Simulation summary

transition-state theory on optB88-vdW//r2SCAN+rVV10 predicts that the reaction Ru(dmbd)(CO)3 → Ru(dmbd)(CO)2* + CO (Ru(dmbd)(CO)3 = tricarbonyl(2,3-dimethylbutadiene)ruthenium) at a full inhibitor layer of bis(dimethylamino)dimethylsilane (bound by SiMe2(NMe2)2 + H* → SiC4H12N* + C2H7N; 0.7 per nm²) on methylated a-SiO2 (SiOCH model) with 2.8 Si-CH3 and 1.4 OH per nm² (1.45 nm² periodic slab, gas held at 10 Pa) (remark: not checked against measurements; a spectator ligand has slipped on or left its metal; from a constrained structure, not a true saddle; one patch of a glass that a learned potential made; the constraint may raise the top; the slab may have a lower form; the true top may be higher; with estimated vibrations) has a log10(r_net / s⁻¹) per site at 150 °C, competing reactions neglected of -26.5, a log10(r_net / s⁻¹) per site at 250 °C, competing reactions neglected of -21.8 and a log10(r_net / s⁻¹) per site at 350 °C, competing reactions neglected of -18.5.